Calculated properties

With PBE+U, we obtain for monoclinic Ca<sub>2</sub>RuMnO<sub>6</sub> (P2<sub>1</sub>/c) a net magnetic moment μ of 0.11 Bohr magnetons per atom. With WC, we obtain for tetragonal Fe<sub>5</sub>Pt<sub>2</sub>Ni<sub>3</sub> (P4/mmm) (+0.5% biaxial strain in the (001) plane) a net magnetic moment μ of 1.61 Bohr magnetons per atom.